Computed values

K1 Li1 O4 S1 (I4̄) was studied in LDA, where its mean electronic relative permittivity equals 2.122, its long-wavelength refractive index (mean over directions) equals 1.457 and its birefringence (extraordinary less ordinary index) equals -0.005. In the lab, K1 Li1 O4 S1 (II, P63) shows a size of the birefringence of 0.0006 (at 546.1 nm). In the lab, K1 Li1 O4 S1 (P63) shows a refractive index of 1.474 (single crystal, greatest principal value, 298 K).
Within PBEsol, Bi1 Br5 I1 In1 K2 (P1) is found to have a mean electronic relative permittivity of 5.128 and a long-wavelength refractive index (mean over directions) of 2.265.
Within AK13, Ba1 Ca1 O1 S1 (P6₃mc) is found to have a mean electronic relative permittivity of 3.306, a long-wavelength refractive index (mean over directions) of 1.818 and a birefringence (extraordinary less ordinary index) of -0.005.
LaSeF (lanthanum fluoride selenide) (P4/nmm) (lattice fixed to that of YSeF) was studied in r2SCAN (remark: doubtful), where its mean electronic relative permittivity equals 6.327 and its long-wavelength refractive index (mean over directions) equals 2.515.
Al1 As3 Ga4 P2 (R3m) was studied in PBEsol (remark: doubtful), where its mean electronic relative permittivity equals 11.67 and its long-wavelength refractive index (mean over directions) equals 3.416.
Within r2SCAN, Ba2 Ca4 S1 Se5 (C2) is found to have a mean electronic relative permittivity of 4.927 and a long-wavelength refractive index (mean over directions) of 2.220.
Within PBEsol, Bi₂S₃ (bismuth(III) sulfide) (P4̄2₁c) (remark: doubtful) is found to have a mean electronic relative permittivity of 12.65 and a long-wavelength refractive index (mean over directions) of 3.557. Experimentally, Bi2S3 (orthorhombic, Pnma) has an electronic permittivity of 10.9.
Within LDA, Ge2 O6 Zr1 (P3̄1m) is found to have a mean electronic relative permittivity of 4.609, a long-wavelength refractive index (mean over directions) of 2.147 and a birefringence (extraordinary less ordinary index) of 0.019.
Within PBEsol, F2 H1 In1 (C2/m) is found to have a mean electronic relative permittivity of 2.891 and a long-wavelength refractive index (mean over directions) of 1.700.
Within r2SCAN+D3(BJ)-ATM, titania(B) (C2/m) (under uniaxial strain of +1.5% in the [001] direction, other dimensions fixed) is found to have a mean electronic relative permittivity of 5.525 and a long-wavelength refractive index (mean over directions) of 2.351. Experiment gives unstrained TiO2 (phase not stated) a refractive index of 2.71 (average index). Experiment gives unstrained TiO2 (rutile, P42/mnm) an electronic permittivity of 7.37 (weighted mean over directions).
Ag2 Ba2 Cd2 S5 (C2/m) was studied in PBEsol (remark: doubtful), where its mean electronic relative permittivity equals 7.247 and its long-wavelength refractive index (mean over directions) equals 2.692.
NaK2TlBr4 (Cmmm) was studied in PBEsol, where its mean electronic relative permittivity equals 3.252 and its long-wavelength refractive index (mean over directions) equals 1.803.
Cd1 O5 Pb1 Zr1 (P1̄) was studied in PBEsol (remark: doubtful), where its mean electronic relative permittivity equals 6.051 and its long-wavelength refractive index (mean over directions) equals 2.460.
BeCd4Te5 (I-4) (at 2 GPa) was studied in PBEsol (remark: doubtful), where its mean electronic relative permittivity equals 8.616 and its long-wavelength refractive index (mean over directions) equals 2.935.
Mg1 Se7 Y4 (Cm) (uniaxial strain ∥ [010]: +3%) was studied in PBEsol (remark: doubtful), where its mean electronic relative permittivity equals 8.567 and its long-wavelength refractive index (mean over directions) equals 2.927.
Within r2SCAN, MgCdZn2Te2Se2 (C2) is found to have a mean electronic relative permittivity of 6.431 and a long-wavelength refractive index (mean over directions) of 2.536.
Br5 Rb4 Tl1 (I4) was studied in PBEsol, where its mean electronic relative permittivity equals 2.996, its long-wavelength refractive index (mean over directions) equals 1.731 and its birefringence (extraordinary less ordinary index) equals 0.026.
Mg₂SiO₄ (magnesium orthosilicate) (I4̄2d) was studied in AM05, where its mean electronic relative permittivity equals 2.761, its long-wavelength refractive index (mean over directions) equals 1.662 and its birefringence (extraordinary less ordinary index) equals -0.011. When Mg2SiO4 (forsterite) is measured, the refractive index is 1.67 (at 589 nm, single value for birefringent crystal). When Mg2SiO4 (forsterite, Pnma) is measured, the size of the birefringence is 0.035 (at 589 nm, gamma minus alpha).
Within PBEsol, Ca1 Li2 Na2 P2 (R3̄m) (uniaxial strain ∥ [11̄00]: -1.6%) (remark: doubtful) is found to have a mean electronic relative permittivity of 7.804 and a long-wavelength refractive index (mean over directions) of 2.794.
Within r2SCAN+D3(BJ), Ag1 O5 P1 Zr1 (C2/c) is found to have a mean electronic relative permittivity of 3.658 and a long-wavelength refractive index (mean over directions) of 1.913.
Bi1 O6 Sr2 Y1 (C2/m) was studied in HLE16, where its mean electronic relative permittivity equals 4.013 and its long-wavelength refractive index (mean over directions) equals 2.003.
Ga5 In1 N6 (P31m) was studied in r2SCAN, where its mean electronic relative permittivity equals 5.766 and its long-wavelength refractive index (mean over directions) equals 2.401.
Within PBEsol, Cs3 Li2 P2 Rb1 (Pm) (remark: doubtful) is found to have a mean electronic relative permittivity of 6.468 and a long-wavelength refractive index (mean over directions) of 2.543.
Within r2SCAN, Ba2LaTaSe6 (R-3) (remark: doubtful) is found to have a mean electronic relative permittivity of 8.750 and a long-wavelength refractive index (mean over directions) of 2.958.
Within HLE16, Hg1 Mg3 S4 (R3m) is found to have a mean electronic relative permittivity of 3.906 and a long-wavelength refractive index (mean over directions) of 1.976.
YInSc2Al2N6 (Cm) was studied in r2SCAN+D3(BJ), where its mean electronic relative permittivity equals 7.522 and its long-wavelength refractive index (mean over directions) equals 2.743.
S3 Se2 Te1 Tl3 Y3 (Cm) was studied in r2SCAN, where its mean electronic relative permittivity equals 7.188 and its long-wavelength refractive index (mean over directions) equals 2.681.
Within PBEsol, Pb3 S3 Se1 Zn1 (P3m1) is found to have a mean electronic relative permittivity of 8.032 and a long-wavelength refractive index (mean over directions) of 2.834.
As2 Si1 Sr1 (I4̄2d) was studied in r2SCAN, where its mean electronic relative permittivity equals 9.403 and its long-wavelength refractive index (mean over directions) equals 3.066.
Cd1 Pb2 S3 (Immm) ((001) in-plane biaxial strain of +1.5%) was studied in PBEsol (remark: doubtful), where its mean electronic relative permittivity equals 14.30 and its long-wavelength refractive index (mean over directions) equals 3.782.
Within r2SCAN+D3(BJ), Ca2 Mg1 O3 (P3̄m1) is found to have a mean electronic relative permittivity of 3.453, a long-wavelength refractive index (mean over directions) of 1.858 and a birefringence (extraordinary less ordinary index) of -0.001.
Na1 Rh1 Te2 (R3̄m) was studied in PBEsol (remark: doubtful), where its mean electronic relative permittivity equals 20.70 and its long-wavelength refractive index (mean over directions) equals 4.550.